Computed values

Formula  System  Functional  Remark  Result
reaction CH3CH2OH* → CH3CHOH* + H* on Rh(111) precovered with 1.3 hfac per nm²  1.57 nm² cell, hfac: hexafluoroacetylacetonate  RPBE//rev-vdW-DF2  any barrier to entering the layer is left out  apparent activation barrier, referenced to the gas-phase reactant 0.64 eV
reaction Ru(tmm)(CO)3* → Ru(tmm)(CO)2* + CO* on Ru(10-15) precovered with 11.8 H per nm²  1.69 nm² cell, tmm: trimethylenemethane  r2SCAN+rVV10//rev-vdW-DF2  the same calculation in rev-vdW-DF2 missed its lab check on clean surfaces' barriers  apparent activation barrier, referenced to the gas-phase reactant -4.11 eV
bond cleavage in TiCl4* giving TiCl3* + Cl* on Si-terminated C54-TiSi2(111) after preadsorption of 17.6 H atoms nm⁻²  1.36 nm² cell  RPBE//rev-vdW-DF2  the layer has a lower arrangement that the search missed; the barrier may be too high, as the path starts above the reactants' lowest state; the surface itself rearranges; the search may have missed a lower arrangement of the layer; may include a further rebuilding of the surface  apparent activation barrier, referenced to the gas-phase reactant 1.37 eV
AlH(CH3)2* dissociation into Al(CH3)2* and H* on Al-terminated RuAl(100) with 16.7 preadsorbed O atoms per nm²  1.07 nm² cell  r2SCAN+rVV10//rev-vdW-DF2  the same calculation in rev-vdW-DF2 missed its lab check on clean surfaces' barriers; the layer has a lower arrangement that the search missed; the surface itself rearranges; the layer rearranges into a lower form than its reference; only an estimate, as no saddle converged  apparent activation barrier, referenced to the gas-phase reactant -2.33 eV
the reaction CH3OH* → CH3O* + H* on Mo(110) precovered with 6.2 I per nm²  1.12 nm² cell  r2SCAN+rVV10//rev-vdW-DF2  the same calculation in rev-vdW-DF2 missed its lab check on clean surfaces' barriers; any barrier to entering the layer is left out  apparent activation barrier, referenced to the gas-phase reactant -0.22 eV
reaction CoCp(CO)2* → CoCp(CO)* + CO* on Si-terminated CoSi2(111) precovered with 16.1 Si per nm²  1.49 nm² cell  RPBE//rev-vdW-DF2  -  apparent activation barrier, referenced to the gas-phase reactant 1.10 eV; transition-state energy relative to that on the clean surface, both referenced to the gas phase 0.00 eV
NbF5* → NbF4* + F* step on Si-terminated NbSi2(10-12) at a CH3 precoverage of 6.5 nm⁻²  1.53 nm² cell  optB88-vdW//rev-vdW-DF2  the same calculation in rev-vdW-DF2 missed its lab check on clean surfaces' barriers; the surface itself rearranges; the layer rearranges into a higher form than its reference, and a lower one may exist; may include a further rebuilding of the surface; only an estimate, as no saddle converged  apparent activation barrier, referenced to the gas-phase reactant 0.36 eV
NiCl–Cl bond-breaking step NiCl2* → NiCl* + Cl* on Ni-terminated δ-Ni2Si(100) (b < a < c) with 13.4 Si nm⁻² preadsorbed  1.05 nm² cell  optB88-vdW//rev-vdW-DF2  the same calculation in rev-vdW-DF2 missed its lab check on clean surfaces' barriers; the saddle is mainly another motion than the bond's breaking  apparent activation barrier, referenced to the gas-phase reactant -3.37 eV; transition-state energy relative to that on the clean surface, both referenced to the gas phase 0.18 eV
the reaction SiH3N(CH3)2* → SiH2N(CH3)2* + H* on Si-terminated IrSi(011) (axes b < a < c) precovered with 3.8 PF3 per nm²  1.57 nm² cell  rev-vdW-DF2  this method missed its lab check on clean surfaces' barriers; the layer rearranges into a higher form than its reference, and a lower one may exist; any barrier to entering the layer is left out  apparent activation barrier, referenced to the gas-phase reactant -0.35 eV
HCHO(ads) → HCO(ads) + H(ads) on acetylacetonate-covered Ir(111) (3.1 ligands/nm²)  1.61 nm² cell, acac: acetylacetonate  r2SCAN+rVV10//rev-vdW-DF2  the same calculation in rev-vdW-DF2 missed its lab check on clean surfaces' barriers; the layer has a lower arrangement that the search missed; the layer rearranges into a higher form than its reference, and a lower one may exist; the search may have missed a lower arrangement of the layer; any barrier to entering the layer is left out; the saddle is mainly another motion than the bond's breaking  apparent activation barrier, referenced to the gas-phase reactant -1.00 eV
the reaction Si3H8* → SiH3SiHSiH3* + H* on Si-terminated PtSi(011) (axes b < a < c) precovered with 15.8 Si per nm²  1.58 nm² cell  RPBE//rev-vdW-DF2  the surface itself rearranges; the search may have missed a lower arrangement of the layer  apparent activation barrier, referenced to the gas-phase reactant 1.01 eV; transition-state energy relative to that on the clean surface, both referenced to the gas phase 0.52 eV
reaction Co(iPr-amd)2* → Co(CH3CH(CH3)NC(CH3)NC(CH3)CH3)(iPr-amd)* + H* on Co/Si-terminated CoSi(100) precovered with 5.1 Cl per nm²  1.56 nm² cell, iPr-amd: N,N'-diisopropylacetamidinate  rev-vdW-DF2  this method missed its lab check on clean surfaces' barriers; any barrier to entering the layer is left out  apparent activation barrier, referenced to the gas-phase reactant -0.66 eV